First-principles data

When Fe2TiO5 (ferric titanate) in Cmcm, orthorhombic is calculated with r2SCAN+U, the compression modulus is 189 GPa. We ran r2SCAN on CeSmN2 in R-3m and found that its compression modulus is 138 GPa. When CoCu2In3 in Cmmm, orthorhombic is calculated with r2SCAN, the compression modulus is 94 GPa. When Fe5Rh2Pd3 in C2/m, monoclinic is calculated with r2SCAN, the compression modulus is 189 GPa.